FeSnSbO6 (P42nm); r2SCAN+U; valence-band separation Ev1 − Ev2 within the VBM spin channel 0.21 eV
CoAl2Cl8 (C2/c); r2SCAN+U+rVV10; elastic stiffness constant C44 7.6 GPa; elastic stiffness constant C55 13.1 GPa; elastic stiffness constant C66 7.3 GPa; elastic stiffness constant C15 -8.7 GPa; elastic stiffness constant C25 -0.5 GPa; elastic stiffness constant C35 -6.5 GPa
LaSc2Zn3 (P4/mmm); r²SCAN; average spin moment ms per La site including the moments it induces 0.50 μB
MnRhCuZn (I-4m2); r²SCAN; real part of the dielectric constant at a wavelength of 633 nm -5.4; optical dielectric constant (imaginary part, 633 nm) 33
Hf4In2CP (P-3m1); r²SCAN; bare plasma frequency ωpl 3.33 eV; root-mean-square Fermi velocity 4.46 ×10⁵ m/s; product of electrical resistivity ρ and carrier mean free path λ 22.8 ×10⁻¹⁶ Ω m²; lowest plasma frequency ωp 2.38 eV; ωp,max 3.72 eV; ρλ product along the best axis 18.8 ×10⁻¹⁶ Ω m²
NaSrInBr6 (P-31c); r2SCAN+rVV10; formation enthalpy -1.61 eV atom⁻¹
CaSbO2At (Cmcm); r²SCAN; magnitude of CQ(Sb) 303 MHz; max. NQR freq. (Sb) 90.3 MHz; electric field gradient Vzz at O 5.38 ×10²¹ V/m²; (Vxx − Vyy)/Vzz at the O site 0.90; magnitude of CQ(O) 3.33 MHz; max. NQR freq. (O) 0.895 MHz
CoPdIn2 (P4/mmm); r²SCAN; color coordinate L* 73; colour parameter a* -1; CIELAB b* (+ yellow, − blue) 0.00; chroma in the CIE L*a*b* colour space 1
Y3Pt4Al2 (C2/m); r²SCAN; mean Bader effective charge QB of Y 1.77 e; mean Bader effective charge QB of Pt -2.19 e; mean Bader effective charge QB of Al 1.72 e
CaTa2O3(PO4)2 (C2/c); r2SCAN+SOC; r²SCAN energy gap with spin-orbit interaction 3.84 eV
Fe5Co3 (C2); r²SCAN; closest Fe–Co contact distance 2.43 angstrom
CsSb2F7 (C2/c); r²SCAN; pressure derivative of the band gap 25.7 meV/GPa; calculated volumetric deformation potential of the energy gap -0.43 eV; calculated direct-gap volume deformation potential aV -0.43 eV; inverse volume compressibility 16.9 GPa
Y3Rh7Cu2 (R-3m); r²SCAN; color coordinate L* 84; colour parameter a* 0.00; CIELAB b* (+ yellow, − blue) 4; chroma in the CIE L*a*b* colour space 4
thortveitite-type Cu2As2O7; r2SCAN+U; calculated electronic band gap 1.90 eV
Tl2Mo9S11 (R-3); r²SCAN; Fermi-level DOS including spin-orbit effects 0.39 per eV per atom
Lu2S3 (R-3c); r²SCAN; electric field gradient Vzz at Lu 1.22 ×10²¹ V/m²; (Vxx − Vyy)/Vzz at the Lu site 0.00; magnitude of CQ(Lu) 103 MHz; max. NQR freq. (Lu) 22.1 MHz; electric field gradient Vzz at S -2.54 ×10²¹ V/m²; (Vxx − Vyy)/Vzz at the S site 0.21
K2Pd3ThS6 (Fmmm); r2SCAN+rVV10; mean Bader effective charge QB of K 0.86 e; mean Bader effective charge QB of Pd 0.26 e; mean Bader effective charge QB of Th 2.29 e; mean Bader effective charge QB of S -0.80 e
RhPdZn2 (Fm-3m); r²SCAN; mean Bader effective charge QB of Rh -0.50 e; mean Bader effective charge QB of Pd -0.45 e; mean Bader effective charge QB of Zn 0.48 e
Y2CS (R-3m); r²SCAN; mh* (ab plane) 0.49 mₑ; mh* (∥ c) 0.51 mₑ
TiV4Si3 (I4/mcm); r²SCAN; electric field gradient Vzz at Ti 5.78 ×10²¹ V/m²; (Vxx − Vyy)/Vzz at the Ti site 0.00; magnitude of CQ(Ti) 34.5 MHz; max. NQR freq. (Ti) 7.40 MHz; electric field gradient Vzz at V 0.95 ×10²¹ V/m²; (Vxx − Vyy)/Vzz at the V site 0.27
MgNiRhGe (F-43m); r²SCAN; reflectivity at 450 nm 40 %; reflectivity at 550 nm 44 %; reflectivity at 633 nm 45 %; reflectivity at 650 nm 45 %
LaAu6Al4 (P-6m2); r²SCAN; Fermi-level DOS including spin-orbit effects 0.35 per eV per atom
Eu2Tl3In (P3m1); r²SCAN; volume per atom 29.6 Å^3/atom
NiGa2S4 (P-3m1); r2SCAN+rVV10; volume per atom 19.4 Å^3/atom